* Ba5In4Te4S7 [Imm2]: r2SCAN meta-GGA largest principal value of the r2SCAN BTE lattice thermal conductivity tensor at 300 K 1.92 W m⁻¹ K⁻¹
* PdSe2 [C2/c]: r2SCAN meta-GGA largest principal value of the r2SCAN BTE lattice thermal conductivity tensor at 300 K 11.46 W m⁻¹ K⁻¹
* Y2CTe [R-3m], temperature: 300: r2SCAN meta-GGA (remark: without scattering by electrons; metallic, and in good metals electrons carry most of the heat; the lattice part leaves out scattering by electrons, so may be too high) largest principal value of the r2SCAN BTE lattice thermal conductivity tensor at 300 K 7.36 W m⁻¹ K⁻¹, isotope-pure κ_ph at T = 300 K, averaged over directions (BTE, r2SCAN) 6.15 W m⁻¹ K⁻¹, aa component of the lattice thermal conductivity tensor at 300 K (BTE with r2SCAN force constants) 5.39 W m⁻¹ K⁻¹, b-axis lattice thermal conductivity at 300 K from the Boltzmann transport equation with r2SCAN 5.39 W m⁻¹ K⁻¹, κ_L,c(300 K) from DFT (r2SCAN) + phonon BTE 7.36 W m⁻¹ K⁻¹
* ZnInAsTe [R3m]: r2SCAN meta-GGA largest principal value of the r2SCAN BTE lattice thermal conductivity tensor at 300 K 12.63 W m⁻¹ K⁻¹, relative increase in r²SCAN κ_lat at T = 300 K on removing phonon-isotope scattering 1.59 %
* wurtzite-stannite Cu2CdSiS4: r²SCAN+rVV10 largest principal value of the r2SCAN BTE lattice thermal conductivity tensor at 300 K 4.24 W m⁻¹ K⁻¹
* Zn2SnS4 [I-4], temperature: 300: r2SCAN meta-GGA largest principal value of the r2SCAN BTE lattice thermal conductivity tensor at 300 K 9.80 W m⁻¹ K⁻¹, isotope-pure κ_ph at T = 300 K, averaged over directions (BTE, r2SCAN) 10.04 W m⁻¹ K⁻¹, four-phonon scattering fraction for heat-carrying modes at 300 K from the Boltzmann transport equation with r2SCAN 7.8 %, phonon mean free path at 50% cumulative lattice thermal conductivity at 300 K (BTE, r2SCAN) 128.4 nm, aa component of the lattice thermal conductivity tensor at 300 K (BTE with r2SCAN force constants) 9.57 W m⁻¹ K⁻¹, b-axis lattice thermal conductivity at 300 K from the Boltzmann transport equation with r2SCAN 9.57 W m⁻¹ K⁻¹
* Ca3(BO3)P [P63/mmc]: r²SCAN+rVV10 largest principal value of the r2SCAN BTE lattice thermal conductivity tensor at 300 K 4.14 W m⁻¹ K⁻¹
* chalcopyrite ZnSnP2 [I-42d]: r2SCAN meta-GGA largest principal value of the r2SCAN BTE lattice thermal conductivity tensor at 300 K 38.68 W m⁻¹ K⁻¹
* K4ThO4 [P-1], temperature: 300: r2SCAN meta-GGA largest principal value of the r2SCAN BTE lattice thermal conductivity tensor at 300 K 1.34 W m⁻¹ K⁻¹, isotope-pure κ_ph at T = 300 K, averaged over directions (BTE, r2SCAN) 1.17 W m⁻¹ K⁻¹, four-phonon scattering fraction for heat-carrying modes at 300 K from the Boltzmann transport equation with r2SCAN 11.3 %, phonon mean free path at 50% cumulative lattice thermal conductivity at 300 K (BTE, r2SCAN) 15.7 nm, aa component of the lattice thermal conductivity tensor at 300 K (BTE with r2SCAN force constants) 1.19 W m⁻¹ K⁻¹, b-axis lattice thermal conductivity at 300 K from the Boltzmann transport equation with r2SCAN 1.19 W m⁻¹ K⁻¹
* YWN2 [P-1], temperature: 300, grain: 20: r2SCAN meta-GGA (remark: without scattering by electrons) largest principal value of the r2SCAN BTE lattice thermal conductivity tensor at 300 K 15.06 W m⁻¹ K⁻¹, isotope-pure κ_ph at T = 300 K, averaged over directions (BTE, r2SCAN) 13.56 W m⁻¹ K⁻¹, aa component of the lattice thermal conductivity tensor at 300 K (BTE with r2SCAN force constants) 15.03 W m⁻¹ K⁻¹, b-axis lattice thermal conductivity at 300 K from the Boltzmann transport equation with r2SCAN 13.99 W m⁻¹ K⁻¹, κ_L,c(300 K) from DFT (r2SCAN) + phonon BTE 12.11 W m⁻¹ K⁻¹
* InGeSe3 [R-3], temperature: 300: r²SCAN+rVV10 largest principal value of the r2SCAN BTE lattice thermal conductivity tensor at 300 K 4.70 W m⁻¹ K⁻¹, isotope-pure κ_ph at T = 300 K, averaged over directions (BTE, r2SCAN) 3.57 W m⁻¹ K⁻¹, four-phonon scattering fraction for heat-carrying modes at 300 K from the Boltzmann transport equation with r2SCAN 5.7 %, phonon mean free path at 50% cumulative lattice thermal conductivity at 300 K (BTE, r2SCAN) 49.3 nm, aa component of the lattice thermal conductivity tensor at 300 K (BTE with r2SCAN force constants) 4.70 W m⁻¹ K⁻¹, b-axis lattice thermal conductivity at 300 K from the Boltzmann transport equation with r2SCAN 4.70 W m⁻¹ K⁻¹
* Lu4Hf3O12 [P-1]: r2SCAN meta-GGA largest principal value of the r2SCAN BTE lattice thermal conductivity tensor at 300 K 3.76 W m⁻¹ K⁻¹
* ordered Mg2Ge0.5Si0.5 [R-3m]: r2SCAN meta-GGA largest principal value of the r2SCAN BTE lattice thermal conductivity tensor at 300 K 7.14 W m⁻¹ K⁻¹
* Hf2ZrN4 [C2/m], temperature: 300: r2SCAN meta-GGA largest principal value of the r2SCAN BTE lattice thermal conductivity tensor at 300 K 16.76 W m⁻¹ K⁻¹, isotope-pure κ_ph at T = 300 K, averaged over directions (BTE, r2SCAN) 12.42 W m⁻¹ K⁻¹, four-phonon scattering fraction for heat-carrying modes at 300 K from the Boltzmann transport equation with r2SCAN 5.3 %, phonon mean free path at 50% cumulative lattice thermal conductivity at 300 K (BTE, r2SCAN) 42.0 nm, aa component of the lattice thermal conductivity tensor at 300 K (BTE with r2SCAN force constants) 9.16 W m⁻¹ K⁻¹, b-axis lattice thermal conductivity at 300 K from the Boltzmann transport equation with r2SCAN 16.76 W m⁻¹ K⁻¹
* aluminium monoselenide [P6_3/mmc]: r²SCAN+rVV10 largest principal value of the r2SCAN BTE lattice thermal conductivity tensor at 300 K 35.13 W m⁻¹ K⁻¹
* wurtzite magnesium telluride: r²SCAN+rVV10 largest principal value of the r2SCAN BTE lattice thermal conductivity tensor at 300 K 15.16 W m⁻¹ K⁻¹